DFT results

## GdTaRu2 (space group Fm-3m)
r2SCAN results
remark: the magnetic order is undecided
maximum local magnetic moment: 7.02 μ_B
net magnetization: 1.17 T
abs(P(E_F)): 19 %
magnetic energy difference ΔE = E_other − E_FM (lowest-energy other order): 4 meV per magnetic atom

## Nd2CoGe2 (space group C2/m)
r2SCAN results
remark: 4f moments left out
maximum local magnetic moment: 1.54 μ_B
abs(P(E_F)): 0.00 %